Computed values

CrRh$_3$Zn$_2$ (P4/mmm, no. 123) by r2SCAN -> magnetic moment 0.41 μB per atom
TaMnO$_2$F$_4$ (P4/mmm, no. 123), SL with (m, n) = (1, 1) by SCAN+rVV10 -> magnetic moment 0.48 μB per atom
TiCrAu10 (Pmmm), 1 + 1 superlattice by MS0 -> magnetic moment 0.42 μB per atom
B19 TiAu (Pmma, no. 51) by r2SCAN -> magnetic moment 0.57 μB per atom
Ti$_4$MnCr (Cmme, no. 67), SL with (m, n) = (2, 2) by WC -> magnetic moment 0.23 μB per atom
HfFeIr$_2$Co$_2$AlGa (P$\bar{4}$m2, no. 115), SL with (m, n) = (1, 1) by HSE06 -> magnetic moment 0.75 μB per atom
Fe$_3$Ni$_3$C$_2$ (P321, no. 150), SL with (m, n) = (1, 1) by LDA -> magnetic moment 0.47 μB per atom
VMoC2 (P3m1), 4 + 4 superlattice by PBEsol (remark: doubtful) -> magnetic moment 0.00 μB per atom
Co$_2$PtPdCu$_2$ (P$\bar{4}$m2, no. 115) by BEEF-vdW -> magnetic moment 0.73 μB per atom
NaTbSe$_2$ (R$\bar{3}$m, no. 166) by PBEsol+SOC -> magnetic moment 1.48 μB per atom
CaCoAuSiGe (Imm2, no. 44), SL with (m, n) = (1, 1) by HSE06 -> magnetic moment 0.39 μB per atom
FeCo$_2$Ni$_2$ (P4/m, no. 83), SL with (m, n) = (1, 1) by TASK -> magnetic moment 1.61 μB per atom
Mn$_2$SSe$_2$, sheet by SOGGA -> magnetic moment 1.56 μB per atom
Cu$_3$FeSe$_2$S$_2$ (P$\bar{4}$2m, no. 111), SL with (m, n) = (2, 2) by LDA -> magnetic moment 0.38 μB per atom
UCo$_2$Pt$_2$Sn (P$\bar{4}$m2, no. 115), SL with (m, n) = (2, 2) by PBEsol+SOC (remark: doubtful) -> magnetic moment 0.08 μB per atom
Ag$_2$AlFeS$_4$ (I$\bar{4}$, no. 82) by HSE06 -> magnetic moment 0.62 μB per atom
CoRuNiAl (P4/nmm), 1 + 1 superlattice by LDA -> magnetic moment 0.38 μB per atom
Nb$_2$Mo$_4$Co$_3$Ru$_3$ (Pmm2, no. 25), SL with (m, n) = (2, 2) by PBEsol -> magnetic moment 0.07 μB per atom
MnCo$_3$Al$_4$ (P4/mmm, no. 123) by PBEsol (remark: doubtful: a reported test of magnetic order or of stability may not show what is said of it) -> magnetic moment 0.22 μB per atom
Gd2SbO2 (I4/mmm) by OFR2 -> magnetic moment 2.79 μB per atom
Ir2Co3 (I4/mmm) by PBEsol -> magnetic moment 0.67 μB per atom
CrFeIr$_6$ (P4/mmm, no. 123), SL with (m, n) = (1, 1) by WC -> magnetic moment 0.45 μB per atom
ZrTiMn2Co2 (P-4m2), 2 + 2 superlattice by PBEsol+SOC -> magnetic moment 0.38 μB per atom
Fe$_6$SiGe (P$\bar{4}$m2, no. 115), SL with (m, n) = (2, 2) by r2SCAN -> magnetic moment 1.95 μB per atom